First-principles data

[r2SCAN] Co at the metal/ceramic-type coincidence boundary joining Ir(111) to the Si-terminated (111) face of 3C-SiC, most favorable segregation site, 1 solute per 0.77 nm², supercell with 4:3 surface cells, rotation angle 30°, in-plane strains in SiC of 1.9% and 1.9% (remark: an idealized interface, with no sites tried inside the SiC): d_min(Co-Ir) at the Co solute = 2.63 angstrom, d_min(Co-C) at the Co solute = 2.85 angstrom, d_min(Co-Si) at the Co solute = 2.98 angstrom, Bader charge of solute Co = 0.60 e, magnetic moment of the Co solute (Hirshfeld) = 1.99 Bohr magnetons, Voronoi volume of the Co solute = 14.6 Å³